formula; space group; system; method; result
CsRb2TaTe5; Cm; -; r2SCAN+rVV10; "density 5.01 g/cm³; energy above competing phases 98 meV/atom; cohesive energy 3.39 eV/atom"
AcNi2Sn2; P4/nmm; -; r²SCAN; "density 9.06 g/cm³; energy above competing phases -3 meV/atom; cohesive energy 4.40 eV/atom; states at Fermi level 0.65 per eV per atom"
Mo3Se4Cl4; P3m1; -; r2SCAN+rVV10; "density 5.17 g/cm³; energy above competing phases -12 meV/atom; cohesive energy 4.07 eV/atom"
LaMnN2; I-42d; -; GGA-PBE; "density 6.66 g/cm³; energy above competing phases 165 meV/atom; cohesive energy 5.36 eV/atom; states at Fermi level 0.25 per eV per atom"
LuBi2O4I; P4/mmm; -; GGA-PBE; "density 8.71 g/cm³; energy above competing phases -18 meV/atom; cohesive energy 4.75 eV/atom"
LaCuAs; P6_3/mmc; -; r²SCAN; "density 7.15 g/cm³; energy above competing phases 162 meV/atom; cohesive energy 4.63 eV/atom; states at Fermi level 0.77 per eV per atom"
Co2(AsO4)Cl; I4_1/amd; -; r2SCAN+U; "density 4.37 g/cm³; energy above competing phases 87 meV/atom"
hexagonal osmium monoboride; -; spin-unpolarized; r²SCAN; "density 16.18 g/cm³; cohesive energy 7.42 eV/atom; states at Fermi level 0.24 per eV per atom"
YO(OH); Pm; -; r2SCAN+rVV10; "density 4.68 g/cm³; energy above competing phases 17 meV/atom; cohesive energy 5.99 eV/atom"
Ti2RePd; Fm-3m; -; GGA-PBE; "density 10.46 g/cm³; energy above competing phases -13 meV/atom; cohesive energy 6.00 eV/atom; states at Fermi level 0.97 per eV per atom"
Zn2Ni3F15; P1; -; r2SCAN+U; "density 4.43 g/cm³; energy above competing phases 42 meV/atom"
Hf4Nb5B2C8; R-3m; -; r²SCAN; "density 9.94 g/cm³; energy above competing phases -1 meV/atom; cohesive energy 7.76 eV/atom; states at Fermi level 0.28 per eV per atom"